Simulation summary

BrClLi2 in Imma, No. 74, I_Br (site 1 of 2), 1 of 8 replaced
functional: WC
calculated widest gap near the Fermi level: 4.657 eV
calculated gap between filled and empty levels: 4.657 eV

InO3Sc in P63/mmc, No. 194, Vac_O^{0} (3-fold site), supercell size: 30 atoms
functional: DFT (PBEsol)
calculated widest gap near the Fermi level: 1.386 eV
calculated gap between filled and empty levels: 0.136 eV

Ga2AlPAs2 in P3m1
functional: HSE06 hybrid DFT
calculated widest gap near the Fermi level: 1.683 eV
calculated gap between filled and empty levels: 1.683 eV

Bi2S3Sb2Te3, two-dimensional (2D) nanosheet
functional: HSE06@PBE
calculated widest gap near the Fermi level: 1.201 eV
calculated gap between filled and empty levels: 1.201 eV